Calculated properties

We ran CAM-B3LYP on a neutral native S interstitial in cobalt(II) fluorosulfate (P3̄, #147) (simulation box of 33 atoms) and found that its calculated largest energy gap near the Fermi level is 7.801 eV, its calculated electronic gap between occupied and empty levels is 7.801 eV, its total magnetic moment per cell is 9 μ_B and its maximum site-projected spin moment is 2.713 μ_B.
We ran GGA-PBEsol on a (11-20) film of TlCdInBr6 (about 10 Å thick, with Cl for the outermost Br) and found that its E_vac − E_VBM is 7.03 eV.
When Ba4CaTa3O12 (Im-3m) is calculated with HSE, the bulk modulus is 154 GPa.
We ran r2SCAN+rVV10 on Pd₂Ga₂Al (P3̄m1, #164) and found that its density of electronic states g(E) within roughly 0.2 eV on either side of the Fermi level is 0.220 states/eV per atom.
When the (010) facet of potassium nitrite (P2₁/c, #14) (14.3 Å thick film) is calculated with DFT-LDA, the calculated direct band gap is 2.221 eV.
When the (100) facet of Cd₂Hg₃Te₅ (Imm2, #44) (9.2 Å thick film) is calculated with PBEsol+D3, the E_vac − E_VBM is 5.07 eV.
When a Hf-on-Mn substitution in Heusler Co₂MnGa (Fm3̄m, #225) (12.5% Hf doping) is calculated with r2SCAN+rVV10, the density of electronic states g(E) within roughly 0.4 eV on either side of the Fermi level is 0.715 states/eV per atom, the spin polarization P close to the Fermi level is 14.05 %, the total magnetic moment per cell is 31.48 μ_B and the maximum site-projected spin moment is 3.067 μ_B.
We ran MVS on the (111) facet of AuCu3-type YbTl₃ (5.4 Å thick film) (remark: doubtful) and found that its density of electronic states g(E) within roughly 0.2 eV on either side of the Fermi level is 0.375 states/eV per atom.
We ran r²SCAN on Li₅NBr₂ (Immm, #71) (remark: doubtful: it includes the strain energy of another functional's geometry) and found that its formation energy from the elements is -1.20 eV per atom.
We ran HSE on the (101) surface of V5Si3 (I4/mcm) (8.4 Å film) and found that its density of electronic states g(E) within roughly 0.2 eV on either side of the Fermi level is 0.422 states/eV per atom.
When Ti₂FePdSb₂ (I4̄2d, #122) is calculated with HSE, the mass density is 7.793 g/cm^3, the average nearest-neighbor distance is 2.550 Å, the unit cell dimension a is 6.006 Å, the cell parameter along the c axis is 11.85 Å and the average distance from Pd to its 8 nearest neighbors is 2.646 Å.
We ran MACE-MPA-0+D3(BJ) (machine-learned potential) on Be25As2Te27 (Imm2) (close pair) and found that its pair interaction energy E_int (negative values indicate attraction) is -0.384 eV.